First-principles data

[PBE0-D3(BJ)//ωB97X-D3(BJ)] gas-phase dissociative ionization e⁻ + ZnCl(dmae) → ZnCl + dmae⁺ (rearranged) + 2 e⁻, dmae: 2-dimethylaminoethoxo (remark: not checked against measurements): thermodynamic energy threshold E_thr at 0 K = 9.02 eV